First-principles data

[HSE] Bi₂O₂(SO₄) in No. 15: volume = 13.3 Å³/atom
[r2SCAN+U] LaCrO₄Cl in No. 12: volume = 18.2 Å³/atom
[r2SCAN, harmonic] SrTi₅O₁₁ in No. 62: top of the phonon spectrum by r2SCAN = 919 cm⁻¹, lowest frequency by r2SCAN among the waves that double the primitive cell (negative if imaginary) = 39.6 cm⁻¹, ratio of the lowest phonon gap's upper edge to its lower (1 if there is no gap) by r2SCAN = 1
[r²SCAN] Y₂SiS in No. 141: free path beyond which half of the heat is carried at 300 K by the Boltzmann equation in r2SCAN = 54.6 nm, share of the heat-carrying phonons' scattering that is by four-phonon collisions at 300 K by the Boltzmann equation in r2SCAN = 5.5 %
[r²SCAN] Cu₂ZnSnSe₂S₂ in No. 31: net magnetic moment = 0.00 μB/atom
[HSE] Ge₄SiSe₆ in No. 9: theoretical least direct gap = 1.87 eV
[PBEsol, with the gap widened to HSE06's] BaCeN₂ in No. 194: electronic permittivity with the gap widened to HSE06's = 8.7, static permittivity with the gap widened to HSE06's = 86.3
[r²SCAN] CaRhIn4 in Pmma, (012) surface: surface energy = 0.86 J/m2
[r²SCAN] Cu₂ZnSiTe₂Se₂ in No. 5: density = 5.54 g/cm³, energy above competing phases = 37 meV/atom, cohesive energy = 3.28 eV/atom
[r²SCAN] Nb₈Tc in No. 139, (211) facet: surface energy = 2.57 J/m2
[r²SCAN] PdAg₃ in No. 139: formation energy = -0.07 eV/atom
[r²SCAN] SrPt₂ in No. 227: width of the hyperbolic range of photon energy = 0.00 eV, chroma C* = 12, lightness L* = 82, redness a* = -3, yellowness b* = 11, least plasma energy over polarisations = 4.47 eV
[r²SCAN] NdZnGa3 in I-4m2, (100) surface: surface energy = 0.93 J/m2
[r2SCAN, for the best-conducting or the mean polarisation] Nb2Te in C2/m (remark: above a zero of ε1 at 0.61 eV that is too damped to count): energy of the lowest plasmon for the best-conducting or the mean polarisation = 20.00 eV
[r²SCAN] VMn₂B₄ in No. 71: net magnetic moment = 0.65 μB/atom
[r²SCAN] Pd₆Ag₂S in No. 225: density = 10.20 g/cm³, energy above competing phases = -10 meV/atom, cohesive energy = 3.86 eV/atom, states at Fermi level = 0.30 per eV per atom